First-principles data

a-La2Si2O7, reaction Si-O + NH3 → Si-NH2 + H-O of one molecule with one Si-O bond, one scissile bond (1.63 Å, chosen for a low TS), attacked Si center bound to 4 O, leaving-group O to 1 Si and 2 La at 100° and 130° to the scissile bond | transition-state theory on r²SCAN+rVV10 (remark: not checked against measurements; a learned potential made the glass; other bonds change too; may be several orders of magnitude too high; the search is unsure in glasses with a metal; the highest of 3 saddles; rough, as the saddle's unstable mode wasn't resolved; includes a lasting rearrangement of the glass; no tunnelling or back reaction) | decadic logarithm of the rate in s⁻¹, normalised per bond, with the dissolved molecules in equilibrium with 1 bar of gas at 25 °C -2.7
a-HfSiO4, reaction Si-O + NH3 → Si-NH2 + H-O of one molecule with one Si-O bond, at one 1.59 Å bond chosen for a low-energy saddle point, where the Si under attack has 4 O neighbours and the leaving O has 1 Si and 1 Hf, its other bond lying at 117° to this one | transition-state theory on r²SCAN+rVV10 (remark: not checked against measurements; a learned potential made the glass; other bonds change too; may be several orders of magnitude too high; the search is unsure in glasses with a metal; the attacked bond doesn't fully break; no tunnelling or back reaction) | decadic logarithm of the rate in s⁻¹, normalised per bond, with the dissolved molecules in equilibrium with 1 bar of gas at 25 °C -14.7